We ran r²SCAN on Al on N's site in a stack of amorphous Al$_2$O$_3$ between TiN(001) electrodes (1.8 Å from the outermost atomic plane of the electrode at interface 1, coordinated by 1 Al and 5 Ti, 8.6×10¹³ cm⁻²) (remark: one site in one model; the defect moves or rebonds away from this site) and found that its shortest bond length of the Al atom, to O is 1.83 Å and its aluminum Bader charge is 1.24 e.